Task: estimate the r2SCAN+rVV10 result for Bi6O4S5 (space group I4/mmm).
Answer: electron effective mass m* 0.25 m_0

Task: estimate the r2SCAN meta-GGA result for Na4LiAlS4 (space group I222).
Answer: electron effective mass m* 0.33 m_0

Q: What does r2SCAN meta-GGA give for BaMnSbF (space group P4/nmm)?
A: The electron effective mass m* is 2.11 m_0.

Q: What does r2SCAN meta-GGA give for NaSnN (space group P63mc)?
A: The electron effective mass m* is 0.23 m_0.

Task: estimate the r2SCAN meta-GGA result for antiperovskite Na3HTe.
Answer: electron effective mass m* 0.39 m_0

Q: What does r2SCAN meta-GGA give for CsSn2I4Cl (space group I4/mcm)?
A: The electron effective mass m* is 0.74 m_0.

Q: What does r2SCAN meta-GGA give for LiYS2 (space group I41/amd)?
A: The electron effective mass m* is 0.43 m_0.

Task: estimate the r2SCAN+rVV10 result for Rb2ZrBr6 (space group Fm-3m).
Answer: electron effective mass m* 1.81 m_0

Q: What does r2SCAN+rVV10 give for Li4CuCl3 (space group Pm-3m)?
A: The electron effective mass m* is 0.49 m_0.

Q: What does r2SCAN+rVV10 give for Ca3PCl3 (space group Pm-3m)?
A: The electron effective mass m* is 0.54 m_0.

Q: What does DFT (PBEsol) give for CaGeN2 (space group Pna21)?
A: The electron effective mass m* is 0.33 m_0.

Task: estimate the r2SCAN meta-GGA result for HgCd(CO3)2 (space group P2).
Answer: electron effective mass m* 0.57 m_0